First-principles data

Formula & Space group & Functional & DMC atomization energy per atom [eV/atom] & expt. \\
\hline
cesium tellurite & P-3m1, No. 164 & diffusion Monte Carlo on cohesion (with LDA's fixed nodes) & 3.52 & - \\
chalcopyrite BeSiAs2 & - & diffusion Monte Carlo on cohesion (with LDA's fixed nodes) & 3.79 & - \\
hexagonal tungsten bronze-type aluminium fluoride & - & diffusion Monte Carlo on cohesion (with LDA's fixed nodes) & 5.47 & AlF3 (R-3c): cohesive energy 2067.5 kJ/mol (298 K, enthalpy of atomisation at 298.15 K) \\
BaMg2Sb2 & P-3m1 & diffusion Monte Carlo on cohesion (with LDA's fixed nodes) & 2.98 & - \\
ScSiTe3 & R-3, No. 148 & diffusion Monte Carlo on cohesion (with LDA's fixed nodes) & 3.92 & - \\
SeBr2 & P42/mnm & diffusion Monte Carlo on cohesion (with LDA's fixed nodes) & 1.60 & - \\
SrCa4O5 & I4/m & diffusion Monte Carlo on cohesion (with LDA's fixed nodes) & 5.39 & - \\
CaCl2F8 & P4/mcc, No. 124 & diffusion Monte Carlo on cohesion (with LDA's fixed nodes) & 2.41 & - \\
SbN & Pca21 & diffusion Monte Carlo on cohesion (with LDA's fixed nodes) & 3.42 & - \\
B4 magnesium selenide & - & diffusion Monte Carlo on cohesion (with LDA's fixed nodes) & 3.58 & MgSe (phase not stated): cohesive energy 662 kJ/mol (heats of formation) \\